First-principles data

β-Si3N4(0001) with 6.0 NH2 and 6.0 NH per nm², band of the antisymmetric C-H stretch of CH3 bonded to N (the 2nd highest in wavenumber of 3 such; one mode per cell) at the reacting site after the step N-H* + HfCp(NMe2)3 → N-Hf(C5H5)(NMe2)2* + HNMe2, 1.5 nm² cell by r2SCAN+rVV10 (remark: not checked against measurements; the product may have lower forms) → infrared intensity I_⊥ (per cell, field perpendicular to the surface plane) 0.0 km/mol
otherwise H-covered Si(111), band of the antisymmetric P-H stretch of PH2 bonded to Si (one mode per cell) at the reacting site after the step PH3(g) → PH2* + H* (at two neighbouring top atoms (bare Si and bare Si)), 1.2 nm² cell by GGA-PBEsol (remark: not checked against measurements; the product may have lower forms) → infrared intensity I_⊥ (per cell, field perpendicular to the surface plane) 0.0 km/mol
(101) surface of α-cristobalite SiO₂ with 4.9 Q³ silanols/nm², band of the antisymmetric Si-H stretch of SiH2 bonded to I and O (one mode per cell) at the reacting site after the step O-H* + SiH2I2 → O-SiH2I* + HI, supercell cross-section 1.6 nm² by GGA-PBEsol (remark: not checked against measurements; the product may have lower forms; rough, from few k-points) → IR band intensity per simulation cell (sum over both field directions parallel to the surface) 66 km/mol
otherwise hydrogen-terminated Ge(110) surface, band of the bend of GeH bonded to three Ge (6 modes per cell) at the reacting site after the step Si2H6(g) → Si2H5* + H* (at two bonded surface atoms (bare Ge and bare Ge)), supercell cross-section 1.4 nm² by r2SCAN+rVV10 (remark: not checked against measurements; this method's intensities are noisy on Si and Ge, and weak ones by twofold or more; the product may have lower forms) → infrared intensity I_⊥ (per cell, field perpendicular to the surface plane) 2.7 km/mol
hydroxylated α-Al2O3(0001), with 15.3 bridging OH per nm², band of the bend of CH bonded to two C (the 6th highest in wavenumber of 7 such; one mode per cell) at the reacting site after the step O-H* + Hf(MeCp)2Me(OMe) → O-Hf(MeCp)2(OMe)* + CH4, 1.4 nm² cell by r2SCAN+rVV10 (remark: not checked against measurements; the product may have lower forms) → infrared intensity I_⊥ (per cell, field perpendicular to the surface plane) 0.1 km/mol
bare copper (111) substrate, band of the C-H stretch of CH bonded to two C (4 modes per cell) at the reacting site after the step aniline → NHPh* + H* (aniline dissociates at a bond to H), supercell cross-section 0.9 nm² by r2SCAN+rVV10 (remark: not checked against measurements; the product may have lower forms) → infrared intensity I_⊥ (per cell, field perpendicular to the surface plane) 3.1 km/mol
clean AlN(10-10), band of the rock of NH2 bonded to Al and N (mixed with the twist of NH2 bonded to Al and N; one mode per cell) at the reacting site after the step N2H4(g) → N2H3* + H* (at two bonded surface atoms (bare Al and bare N)), supercell cross-section 1.2 nm² by rev-vdW-DF2 (remark: not checked against measurements; the product may have lower forms) → infrared intensity I_⊥ (per cell, field perpendicular to the surface plane) 0.0 km/mol
bare ruthenium (0001) substrate, band of the antisymmetric C-H stretch of CH3 bonded to N (the lower in wavenumber of 2 such; 4 modes per cell) at the reacting site after the step Hf(NMe2)4 → Hf(NMe2)3* + NMe2*, supercell cross-section 1.0 nm² by GGA-PBEsol (remark: not checked against measurements; the product may have lower forms) → infrared intensity I_⊥ (per cell, field perpendicular to the surface plane) 50 km/mol
hydroxylated (1̄11) face of monoclinic-phase HfO₂ with singly coordinated OH at 2.3 nm⁻² and bridging OH at 2.3 nm⁻², band of the O-H stretch of hydrogen-bonded OH bonded to two Hf (3 modes per cell) at the reacting site before the step O-H* + HfI4 → O-HfI3* + HI, supercell cross-section 1.3 nm² by r2SCAN+rVV10 (remark: not checked against measurements) → infrared intensity I_⊥ (per cell, field perpendicular to the surface plane) 120 km/mol
hydroxylated (010) face of β-phase Ga₂O₃ with singly coordinated OH at 5.8 nm⁻² and bridging OH at 5.8 nm⁻², band of the bend of OH bonded to two Ga (mixed with the bend of OH bonded to Ga; the 4th highest in wavenumber of 6 such; 2 modes per cell), supercell cross-section 1.4 nm² by rev-vdW-DF2 (remark: not checked against measurements) → infrared intensity I_⊥ (per cell, field perpendicular to the surface plane) 18 km/mol